DFT results

When Sn on Si's site next to Te on Si's site in diamond cubic Si (space group Fd-3m) (charge +1, spin 1/2, about C3v symmetry, nucleus: Si with 4 Si at 2.35 to 2.36 Å, 5.76 Å from the atom with the most spin, mean of 6 alike) is calculated with PBEsol on HSE06 geometries (remark: probably depends on the cell's size; the isotropic part lacks core polarization), the ²⁹Si isotropic hyperfine coupling constant is -19.5 MHz and the anisotropic ²⁹Si hyperfine constant b (A∥ = a + 2b) is -0.28 MHz.

When Ta on the Si site (Ta<sub>Si</sub>) in 4H-SiC (4H polytype, charge 0, spin 1/2, on the quasi-cubic site of Si, about C1 symmetry, nucleus: Si with 4 C at 1.85 to 1.89 Å, 3.18 Å from the atom with the most spin, mean of 2 alike) is calculated with HSE06 hybrid DFT (remark: not fully relaxed; the isotropic part lacks core polarization), the ²⁹Si isotropic hyperfine coupling constant is -29.8 MHz and the anisotropic ²⁹Si hyperfine constant b (A∥ = a + 2b) is -1.55 MHz.

When the S-vacancy pair (S<sub>O</sub>–Va<sub>Si</sub>) in α-quartz SiO<sub>2</sub> (space group P3<sub>2</sub>21, no. 154) (charge +1, spin 1/2, about C1 symmetry, nucleus: Si with 4 O at 1.58 to 1.82 Å, part of the defect, 5.61 Å from the atom with the most spin) is calculated with HSE06 hybrid DFT (remark: this charge is never the stable one; the isotropic part lacks core polarization), the ²⁹Si isotropic hyperfine coupling constant is 0.00 MHz and the anisotropic ²⁹Si hyperfine constant b (A∥ = a + 2b) is -0.10 MHz.

We ran PBEsol on HSE06 geometries on Cd on the Si site (Cd<sub>Si</sub>) in β-Si<sub>3</sub>N<sub>4</sub> (space group P6<sub>3</sub>/m, no. 176) (charge -1, spin 1/2, about Cs symmetry, nucleus: Si with 4 N at 1.64 to 1.77 Å, 3.61 Å from the atom with the most spin, mean of 2 alike) (remark: the isotropic part lacks core polarization) and found that its ²⁹Si isotropic hyperfine coupling constant is 3.29 MHz and its anisotropic ²⁹Si hyperfine constant b (A∥ = a + 2b) is -0.29 MHz.

We ran HSE06 hybrid DFT on Si on Al's site next to interstitial O in α-Al2O3 (space group R-3c) (charge 0, spin 1/2, about C1 symmetry, nucleus: Si with 6 O at 1.70 to 1.95 Å, part of the defect, 3.72 Å from the atom with the most spin) (remark: this charge is never the stable one; the isotropic part lacks core polarization) and found that its ²⁹Si isotropic hyperfine coupling constant is -13.6 MHz and its anisotropic ²⁹Si hyperfine constant b (A∥ = a + 2b) is -1.20 MHz.